Crystal; Space group; Case; measured; Theory; Result
tetragonal AgAu7Zn2; I4/mmm; -; -; r2SCAN; ΔH_f -0.09 eV per atom
tetragonal Y5Zn; P4/mmm; -; -; r2SCAN; "volume scaling exponent of the magnetic moment 0.55; K 44.5 GPa"
rhombohedral Y3Fe7Co2; R-3m; -; -; r2SCAN; "rigidity modulus 61.0 GPa; elastic modulus 155 GPa; Poisson's coefficient ν 0.27; theoretical density 6.88 g cm⁻³; K 111 GPa; universal anisotropy factor A_U 0.07"
monoclinic C10H8Cl2N2S2Sn; C2/c; Mössbauer signal from 119Sn nuclei; -; r²SCAN+rVV10; "Sn isomer shift relative to CaSnO3 or SnO2 0.88 mm/s; quadrupole splitting ΔE_Q of Sn 0.69 mm/s; electric field gradient V_zz at Sn -8.36 ×10²¹ V/m²; asymmetry parameter of the electric field gradient at Sn 0.07"
alpha-RuI3; R-3; -; RuI3 (phase not stated): formation enthalpy -65.7 kJ/mol (298 K); r²SCAN+rVV10; ΔH_f -0.14 eV per atom
tetragonal Mg2Au3In; P4/mmm; -; -; r2SCAN; "unsigned quadrupole coupling constant (QCC) of In 87.9 MHz; highest nuclear quadrupole resonance frequency of indium 14.6 MHz"
ordered inverse spinel Mg2SnO4; P4122; -; -; r2SCAN; "stiffness matrix element C11 259 GPa; stiffness matrix element C12 68.2 GPa; stiffness matrix element C13 113 GPa; stiffness matrix element C33 216 GPa; stiffness matrix element C44 96.9 GPa; stiffness matrix element C66 51.9 GPa"
V2P; Pnma; -; -; r2SCAN; "CIELAB lightness 79; CIE 1976 a* coordinate 2; yellowness (b*) 1; colour coordinate C* (CIELAB) 2"
tetragonal Sr2NiTeO6; I4/m; -; -; r²SCAN+U; maximum spin moment within an atomic sphere 1.71 μB
rhombohedral MnSnO3; R-3c; -; -; r²SCAN+U; theoretical density 6.23 g cm⁻³
tetragonal Pd7AlP2Te2; I4/mmm; -; -; r2SCAN; "n(Pd 4d) per atom summed over filled states 9.2; DOS-weighted average of E − E_F over occupied Pd 4d states -3.52 eV; n(Al 3p) per atom summed over filled states 2.0; DOS-weighted average of E − E_F over occupied Al 3p states -3.91 eV; n(P 3p) per atom summed over filled states 3.4; DOS-weighted average of E − E_F over occupied P 3p states -4.10 eV"
monoclinic LiGa(SO4)2; C2/m; -; -; r²SCAN shifted to the HSE06 gap; "long-wavelength limit of the optical refractive index n_∞ 1.64; high-frequency dielectric constant 2.71; real refractive index (589 nm) 1.66; long-wavelength refractive-index anisotropy 0.024; birefringence Δn at 589 nm 0.025; Abbe number 78"
hexagonal LaYGa4; P6/mmm; -; -; r2SCAN; ΔH_f -0.79 eV per atom
orthorhombic CaMnHf2N4; Cmcm; -; -; HSE06; calculated smallest valence-to-conduction band separation at the same k-point 0.93 eV
trigonal LaCeGeI2; P3m1; -; -; r²SCAN+rVV10; cell volume per atom 37.0 Å³/atom
monoclinic RbCuTiSeS2; P21/m; -; -; r2SCAN; ΔH_f -1.25 eV per atom
TaMnSi; Pnma; -; -; r2SCAN; "site-resolved magnetic moment (Ta) -0.13 μB; site-resolved magnetic moment (Mn) 2.24 μB; site-resolved magnetic moment (Si) -0.05 μB"
La3Au2In9; Immm; -; -; r2SCAN; "CIELAB lightness 82; CIE 1976 a* coordinate 1; yellowness (b*) 1; colour coordinate C* (CIELAB) 1"
orthorhombic Zr3Si; Pnma; -; -; r2SCAN; cell volume per atom 20.9 Å³/atom
monoclinic Tl2BiSbTe4; P2/m; -; -; r²SCAN+rVV10; "conduction-band effective mass along b 0.12 m_e; effective mass m_n* for electrons 8° away from the a axis 0.14 m_e; electron effective mass m_e* at 8° from the (001) normal 0.19 m_e"
TiPdZnIn; F-43m; -; -; r2SCAN; "CIELAB lightness 70; CIE 1976 a* coordinate 4; yellowness (b*) 1; colour coordinate C* (CIELAB) 4"
monoclinic KAgBr4; C2/c; -; -; r²SCAN+rVV10; electron effective mass m* 4.80 m_e
orthorhombic Li2CaNb2O7; Imm2; -; -; r²SCAN + spin-orbit coupling; r2SCAN band gap with spin-orbit coupling 2.80 eV
tetragonal VPt8; I4/mmm; -; -; r2SCAN; "CIELAB lightness 90; CIE 1976 a* coordinate 0.00; yellowness (b*) 2; colour coordinate C* (CIELAB) 2"